Calculated properties

We ran optB88-vdW on CsTlK2S2 (Pmn21) (remark: doubtful: the cell and its end members may not have kept one structure) and found that its energy of mixing from CsKS and TlKS in the Pnma structure is 0.730 meV/atom.